First-principles data

| Formula | Symmetry | Case | Method | Remark | Result |
|---|---|---|---|---|---|
| RuY2P | Amm2, No. 38 | - | PBEsol | - | VRH Poisson's ratio 0.306; polycrystalline longitudinal sound velocity 5.102 km/s; transverse acoustic velocity v_T in polycrystalline form 2.697 km/s; Debye temperature derived from elastic moduli 329.5 K |
| Sn2InNi3 | P6/mmm, No. 191 | (0001) plane strained biaxially by -3% | PET-OMat-S (machine-learned potential) | without LO-TO splitting | ω_max(Γ) 275 1/cm |
| Cu2B2STe2Se | C2, No. 5 | - | r2SCAN | without LO-TO splitting | ω_max(Γ) 591 1/cm |
| Sc6Sn2N | Fm-3m | - | PBEsol | - | volume 19.5 Å3/atom |
| AlB3N4 | Pm | -1.5% uniaxial strain along [001], other dimensions held | DD-PBE0 | - | calculated energy band gap 4.48 eV |
| CaZn2O3 | Immm | - | HSE06 | - | calculated lowest direct bandgap 3.552 eV |
| CaSbO2Cl | P2_1/m, No. 11 | (001) plane strained biaxially by -1% | evGW@r²SCAN | - | calculated lowest direct bandgap 6.099 eV |
| LaPdSi | I41md | - | r2SCAN | without LO-TO splitting | ω_max(Γ) 306 1/cm |